Crystal  Space group  System  Functional  Remark  Result
hafnium(IV) oxide  Pca2₁  oxygen self-interstitial, charge -1, spin 1/2, about C1 symmetry, nucleus: Hf with 7 O at 2.05 to 2.21 Å, 2.07 Å from the atom with the most spin  PBEsol on HSE06 geometries  this charge is never the stable one; the electron may be partly the host's own  spin density integrated over the atom's Voronoi cell -0.006 electrons
rutile (titanium(IV) oxide)  -  fluorine replacing oxygen, charge 0, spin 1/2, about Cs symmetry, nucleus: Ti with 5 O at 1.98 to 2.04 Å and 1 F at 2.08 Å, with the most spin  HSE06 hybrid DFT  -  spin density integrated over the atom's Voronoi cell 0.770 electrons; atomic s spin population ρ_s (PAW sphere) 0.006 electrons; integrated p spin density inside the atomic PAW sphere 0.006 electrons; integrated d spin density inside the atomic PAW sphere 0.752 electrons
beta-Si3N4  P63/m  C on Si's site next to O on N's site, charge -2, spin 1/2, on the N site with 3 Si at a mean 1.74 Å, about C1 symmetry, nucleus: Si with 1 O at 1.64 Å, 3 N at 1.75 to 2.08 Å and 1 C at 1.95 Å, 1.95 Å from the atom with the most spin  HSE06 hybrid DFT  -  spin density integrated over the atom's Voronoi cell -0.004 electrons; atomic s spin population ρ_s (PAW sphere) -0.004 electrons; integrated p spin density inside the atomic PAW sphere -0.008 electrons; integrated d spin density inside the atomic PAW sphere 0.001 electrons
α-quartz silicon(IV) oxide  P3₂21  complex formed by carbon replacing silicon and interstitial copper, charge 0, spin 1/2, about C2 symmetry, nucleus: Si with 4 O at 1.59 to 1.67 Å, 3.76 Å from the atom with the most spin, mean of 2 alike  PBEsol on HSE06 geometries  -  spin density integrated over the atom's Voronoi cell 0.001 electrons